otherwise clean Si(001)-(2×1) surface, band of the twist of SiH2 bonded to Ge and Si (one mode per cell) at the reacting site before the step SiH2* → SiH* + H* (bridging neighbouring atoms of two dimers in one row (Si and Ge)), 2.4 nm² cell by rev-vdW-DF2 (remark: not checked against measurements) → infrared band strength per cell for out-of-plane polarisation 0.1 km/mol
gaseous BEtCl2, name: dichloro(ethyl)borane by binary-encounter-Bethe (BEB) theory on G0W0 levels//ωB97X-D3(BJ) (remark: not checked against measurements) → electron collisional ionisation rate coefficient in a Maxwellian plasma with kT_e = 2 eV 2e-16 m³/s, electron collisional ionisation rate coefficient in a Maxwellian plasma with kT_e = 3 eV 2.1e-15 m³/s, electron collisional ionisation rate coefficient in a Maxwellian plasma with kT_e = 5 eV 1.7e-14 m³/s, electron collisional ionisation rate coefficient in a Maxwellian plasma with kT_e = 10 eV 9.5e-14 m³/s
SiO2 (space group No. 152), brittle cleavage parallel to the (10-10) crystallographic plane, α-quartz structure, a corrugated cut whose sides interlock by 1.15 Å, with O outermost on both sides by HSE06 on r²SCAN geometries (remark: not checked against measurements; the slab may have begun to change phase, so it may depend on the thickness; may depend on the slab's thickness) → Griffith work of fracture after relaxation in a 1×1 in-plane cell (both fracture surfaces together) 3.15 J m-2
ScAl (space group No. 221), unsupported (100) film with a thickness of 0.84 nm, made, 5 atomic layers, both faces Al-terminated, 300 K, current along [010] by r²SCAN (remark: not checked against measurements) → Sharvin conductance per width G_Sh/W at a Fermi-level offset of -0.2 eV 5.26 G₀/nm, Sharvin conductance per width G_Sh/W at a Fermi-level offset of -0.1 eV 5.11 G₀/nm, Sharvin conductance per width G_Sh/W at a Fermi-level offset of +0.1 eV 4.26 G₀/nm, Sharvin conductance per width G_Sh/W at a Fermi-level offset of +0.2 eV 3.65 G₀/nm